First-principles data

formula; symmetry; system; theory; remark; result
monoclinic Ga2O3; -; O_i, total magnetic moment 1 μB for q = -1 and 0 μB for q = -2, metastable configuration at q = -2; HSE06; one charge is never the lowest (negative U); "transition level ε(2-/-) measured from the VBM 3.08 eV; transition level ε(2-/-) measured down from the CBM 1.13 eV"
BiSbTe3; P2/m; Be on Bi's site, an ordered alloy; DD-RSH-CAM + a hydrogenic model with r2SCAN's band mass; "an unsure finite-size correction; spin-orbit coupling matters here, and is left out; this method missed its lab check"; "transition level ε(-/0) measured from the VBM 0.00 eV; transition level ε(-/0) measured down from the CBM 0.47 eV"
α-Ge; -; Pd_Ge, lowest-energy structure taken separately for each charge; r2SCAN; the spin is unsure; "transition level ε(0/+) measured from the VBM 0.02 eV; dε(+1/0)/dP, referenced to the VBM -8 meV/GPa; pressure derivative of the (+1/0) level depth below the conduction-band minimum 54 meV/GPa"
HfZrO4; Pc; Ga on Hf's site next to a vacancy of O, on the O site with 2 Hf + 1 Zr neighbours at a mean 2.11 Å, net spin 1 μB at charge -2 and 0 μB at charge -3; r2SCAN; "it has rearranged away from the named sites; this method missed its lab check"; "transition level ε(3-/2-) measured from the VBM 4.38 eV; transition level ε(3-/2-) measured down from the CBM 0.09 eV"
zinc-blende BP; F-43m; Re on B's site; HSE06; "spin-orbit coupling matters here, and is left out; less sure for a partly filled d or f shell; a charge may not be stable"; "transition level ε(0/+) measured from the VBM 0.03 eV; transition level ε(0/+) measured down from the CBM 1.93 eV"
added Mo atom in a-Al3O3N; -; ground-state site in each structural model, averaged over models; DD-PBE0 on r2SCAN geometries; "not checked against measurements; a learned potential made the glass"; "transition level ε(3+/4+) measured from the VBM 2.26 eV; transition level ε(2+/3+) measured from the VBM 2.38 eV; transition level ε(+/2+) measured from the VBM 3.58 eV; transition level ε(0/+) measured from the VBM 4.13 eV"
zinc-blende ZnS; F-43m; Rh on Zn's site; r2SCAN with HSE06 band edges; "less sure for a partly filled d or f shell; a charge may not be stable; the host's gap may be too narrow"; "transition level ε(+/2+) measured from the VBM 0.21 eV; transition level ε(+/2+) measured down from the CBM 3.16 eV"
zinc-blende BN; -; K_B; r2SCAN with HSE06 band edges; "not converged with the cell's size; may be too deep; the host's gap may be too narrow"; "transition level ε(+/2+) measured from the VBM 1.05 eV; transition level ε(+/2+) measured down from the CBM 4.74 eV"
monoclinic HfO2; -; V_O–H_i center, 4-coordinate O site, mean O–Hf bond length 2.20 Å, spin-only moments 0 μB (charge -1) and 1 μB (charge -2); HISS; this method missed its lab check; "transition level ε(2-/-) measured from the VBM 6.18 eV; transition level ε(2-/-) measured down from the CBM 0.40 eV"
α-GaN; -; Si_Ga–N_i center, lowest-energy structure taken separately for each charge; HSE06; not checked against measurements; "transition level ε(0/+) measured from the VBM 1.79 eV; dε(+1/0)/dP, referenced to the VBM -4 meV/GPa; pressure derivative of the (+1/0) level depth below the conduction-band minimum 42 meV/GPa"
c-Si; -; Ge_Si–Si_i center, total magnetic moment 1 μB for q = +1 and 0 μB for q = 0, metastable configuration at q = +1; HISS; "it has rearranged away from the named sites; one charge is never the lowest (negative U); this method missed its lab check"; "transition level ε(0/+) measured from the VBM 0.52 eV; transition level ε(0/+) measured down from the CBM 0.90 eV"
CH_S in free-standing monolayer 1T-ZrS2; -; -; r2SCAN+rVV10 + spin-orbit coupling; such values missed their lab check; "transition level ε(+/2+) measured from the VBM -0.62 eV; transition level ε(+/2+) measured down from the CBM 2.12 eV; vacuum-aligned ε(+2/+1) -7.38 eV; transition level ε(-/+) measured from the VBM 0.53 eV; transition level ε(-/+) measured down from the CBM 0.97 eV; vacuum-aligned ε(+1/-1) -6.23 eV"